Simulation summary

crystal, method, remark, activation energy Ea (reference: reactants adsorbed separately) [eV]
the reaction cyclo[C(CHCH)CHCHCHCHCH]* + O* → cyclo[C(CHC)CHCHCHCHCH]* + OH* on Ru(10-15), rev-vdW-DF2, this method missed its lab check, 1.24
reaction Mo((CH3)3CN)2(N(CH3)2)2* + O* → Mo(CH3C(CH2)(CH3)N)((CH3)3CN)(N(CH3)2)2* + OH* on Mo(321), rev-vdW-DF2, this method missed its lab check, 1.76